Simulation summary

hafnium zirconium oxide (HfZrO<sub>4</sub>) in P-1, Co<sub>i</sub> center, atomically ordered alloy by r²SCAN (remark: a lower state may be missing) => local magnetic moment on the Co atom in charge state +3, within its PAW sphere 1.77 μ_B, local magnetic moment on the Co atom in charge state +2, within its PAW sphere 1.00 μ_B, local magnetic moment on the Co atom in charge state 0, within its PAW sphere 1.29 μ_B